a-InGaZnO4 (cooling rate 270 K/ps), Zn atom (bonded to 4 O at 1.93 to 2.10 Å), defect-free, quenched sample 4; LAK on r²SCAN geometries (remark: such values missed their lab check; a learned potential made the glass); ⁶⁷Zn C_Q: 26.4 MHz
breakdown of CH3NC(CH3)(O)NCH3 already adsorbed on nickel (111) into CH3NC(CH3)O* and CH3N*; harmonic transition-state theory on r²SCAN+rVV10//rev-vdW-DF2 (remark: the same calculation in rev-vdW-DF2 missed its lab check on barriers); log10(kf/s⁻¹) at 200 °C: 10.7; log10(kf/s⁻¹) at 300 °C: 11.2; log10(kf/s⁻¹) at 400 °C: 11.6; log10 of the reverse reaction rate per site in s⁻¹ at unit coverages and 300 °C: -5.3
clean CoSi2(111) with the surface stacking sequence Si/Co/Si, surface Si atom (bonded to 3 Co, and to N of the adsorbate; 0.2 Å above the adsorbate-free surface's top heavy atom) beside intact adsorbed Co(CO)3(NO), coverage 0.91 per nm²; PBEsol ΔSCF on r²SCAN+rVV10 geometries (remark: its lab check passed, but had no case like this; at best metastable, as a reacted form is lower); BE(Si 2p3/2) relative to the Fermi edge with single-line experimental calibration: 99.52 eV; Si 2p3/2 chemical shift referenced to the substrate's own Si 2p3/2 line: -0.05 eV
bare RuAl(110) following chlorine adsorption, 4.0 × 10¹⁴ cm⁻² Cl added, removal of one surface atom as AlCl3(g), 1.00 nm² cell; RPBE//r²SCAN+rVV10 (remark: not checked against measurements; an upper bound; its electronic state is in doubt; r2SCAN+rVV10's magnetism here may be an artefact); energy required for removal at the least strongly held site found, any ligands being taken from the surface: 2.84 eV
bare NiSi (010) substrate (Pnma axes, b < a, c), Si atom (bonded to H and 3 Cl, and to Si of the surface) of intact adsorbed SiHCl3, coverage 0.89 per nm²; r²SCAN ΔSCF on r²SCAN+rVV10 geometries (remark: not checked against measurements; the thin slab distorts; the surface is metastable, as it has a lower form; at best metastable, as a reacted form is lower); Si 2p3/2 binding energy plus the adsorbate-free surface's work function, minus the 2p3/2 binding energy of Si bonded to H and 3 Cl in gas-phase SiHCl3: -3.54 eV; initial-state part of the Si 2p3/2 shift (relative to Si bonded to H and 3 Cl in gaseous SiHCl3, after adding the adsorbate-free surface's work function): -0.20 eV; final-state (screening) part of the Si 2p3/2 shift (relative to Si bonded to H and 3 Cl in gaseous SiHCl3, after adding the adsorbate-free surface's work function): -3.34 eV
amorphous Si3N4 with 4.3 NH2 and 4.3 NH per 100 Å² of surface, reaction [C2H3O2]* + RuCpEt(CO)2 → [C2H3O2]Ru(C5H5)Et(CO)* + CO (RuCpEt(CO)2 = dicarbonyl(cyclopentadienyl)(ethyl)ruthenium) at a full inhibitor layer of acetic acid (bound by AcOH + NH2* → C2H3O2* + NH3; 4.3 per nm²), 1.16 nm² cell; optB88-vdW//r²SCAN+rVV10 (remark: not checked against measurements; its edge-sharing tetrahedra may be unusually reactive; one patch of a glass that a learned potential made; the slab has a lower form); E(adsorbed products) − E(separated reactants): 0.81 eV
the gas-phase dissociative electron attachment e⁻ + TeEtF → TeEt + F⁻; PBE0-D3(BJ)//ωB97X-D3(BJ) (remark: not checked against measurements); thermochemical threshold at 0 K: 0.25 eV
the aqueous cleavage of the Si-Si bond of Si(SiH3)F2-SiH3 (a cluster model of silicon) by water (helped by NH3), 3 further explicit waters, etchant at 1 mol/L, associative path; PBE0-D3(BJ)/SMD//B3LYP-D4 (remark: this method missed its lab check); complexation free energy at 25 °C (reactant complex minus separated reactants): 20.2 kJ/mol; ΔG‡(TS1) relative to separated reactants (Si–O formation + 2 H transfers, 25 °C): 29.1 kJ/mol; relative Gibbs energy of the intermediate adduct (25 °C, separated reactants taken as zero): -17.0 kJ/mol; Gibbs energy ΔG of the second TS (silicon–silicon bond cleavage and hydrogen transfer) relative to the separate reactants at 25 °C: 27.7 kJ/mol; G(product complex) − G(separated reactants) at 25 °C: -108.4 kJ/mol